Calculated properties

HSE06 run on Ba2Zn2GeSn in P-6m2, hexagonal, [0001] axis strained uniaxially by -1.5% finished: computed electronic band gap = 0.00 eV